Calculated properties

According to TASK, K₃AuC₄N₄ (space group No. 161) has a mean electron mass of 7.71 electron masses.
According to r²SCAN+SOC, V₅Pt (space group No. 12) has a density of states within about 0.2 eV of the Fermi level of 0.696 states/eV per atom.
At the HSE06 level, Ni₃SeO₅ (space group No. 146) (remark: doubtful: the run may have ended in a false, metastable or unconverged electronic or spin state) shows a net moment of 0.2 μB per atom.
According to PBE0, Li2SnGeSe3S (space group Cm) (+0.8% biaxial strain in the (100) plane) has a calculated smallest direct gap of 3.012 eV.
At the r²SCAN level, ordered BaZn₀.₅Cd₁.₅O₃ (space group No. 5) (remark: doubtful) shows a hole mass (harmonic mean over directions) of 1.060 m_e.
At the r²SCAN level, Fe₃MnB₂ (space group No. 42) shows a volume of 9 Å³ per atom.
According to PET-MAD-S 1.6 (machine-learned potential), γ-sodium metaaluminate has a mean lattice thermal conductivity at 300 K of 5.062 W/(m K), a lattice thermal conductivity across the c axis at 300 K of 4.375 W/(m K), a lattice thermal conductivity along the c axis at 300 K of 6.436 W/(m K) and a mean lattice thermal conductivity at 300 K with a single isotope of each element of 5.064 W/(m K).
According to HSE06, ordered In₀.₅Ga₀.₂₅Al₀.₂₅Sb₀.₇₅P₀.₂₅ (space group No. 8) has a hole mass (harmonic mean over directions) of 0.120 m_e.